DFT results

Within DFT-r2SCAN, Mg2HfTiAg8 (Immm) is found to have a mean density of states in a window of roughly ±0.4 eV centred on E$_{F}$ of 0.405 states/eV per atom, a highest phonon frequency at q = 0 for the cell used in the calculation of 242.6 1/cm and a MgTiAg$_{4}$–MgHfAg$_{4}$ mixing energy (Cmmm endmembers as reference) of 0.906 meV per atom.
Hf3TeSe (Cmcm) was studied in LDA (VWN), where its mean density of states in a window of roughly ±0.4 eV centred on E$_{F}$ equals 0.499 states/eV per atom.
Within DFT-r2SCAN, LuWO4 (P2/c) (+2.4% biaxial strain in the (010) plane, other dimensions held) is found to have a mean density of states in a window of roughly ±0.4 eV centred on E$_{F}$ of 0.409 states/eV per atom, an energy relative to the unstrained structure of 17.11 meV per atom and an average in-plane stress (tensile positive) of 9.085 GPa.
Within mBEEF, Zr3As4 (I-43d) is found to have a mean density of states in a window of roughly ±0.4 eV centred on E$_{F}$ of 0.216 states/eV per atom.
SrCaLa$_{4}$In$_{2}$N$_{2}$ (I4/mmm) was studied in BLYP, where its mean density of states in a window of roughly ±0.4 eV centred on E$_{F}$ equals 0.600 states/eV per atom and its highest phonon frequency at q = 0 for the cell used in the calculation equals 338.5 1/cm.
tin germanide (SnGe$_{9}$) (Imm2) was studied in GFN1-xTB (tight binding), where its mean density of states in a window of roughly ±0.4 eV centred on E$_{F}$ equals 0.072 states/eV per atom.
intermetallic Fe$_{6}$InPb$_{5}$ (Imm2) was studied in DFT-PBEsol, where its mean density of states in a window of roughly ±0.4 eV centred on E$_{F}$ equals 0.786 states/eV per atom, its spin polarization near the Fermi level equals -24.29 %, its G$_{VRH}$ equals 46.67 GPa, its polycrystalline Young's modulus (Hill) equals 118.9 GPa, its highest phonon frequency at q = 0 for the cell used in the calculation equals 241.1 1/cm and its maximum atom-resolved spin moment equals 2.222 Bohr magnetons.
Within DFT-r2SCAN, tantalum manganese sulfide (TaMn$_{2}$S$_{6}$) (C2/m) is found to have a mean density of states in a window of roughly ±0.4 eV centred on E$_{F}$ of 0.433 states/eV per atom, a spin polarization near the Fermi level of -22.75 % and a maximum atom-resolved spin moment of 2.835 Bohr magnetons.